DFT results

When CaZn intermetallic (Pnma) is calculated with optPBE-vdW, the formation energy is -0.31 eV per atom.
When FeCo2Ge4 (iron cobalt germanide) (C2/m) (+0.8% biaxial strain in the (001) plane) is calculated with PBEsol+DMFT, the largest lasting moment of a d shell in the paramagnet is 0.339 μB, the largest instantaneous moment of a d shell is 1.666 μB and the mass enhancement of the quasiparticles is 1.604.
When C4Br4S3 (P-1) is calculated with r2SCAN+D3(BJ)-ATM (remark: doubtful), the hole mass (harmonic mean over directions) is 2.935 m_e.
When LaIrFeB2 (I-4m2) (on the lattice of ScIrFeB2) is calculated with HISS, the calculated band gap is 0.00 eV.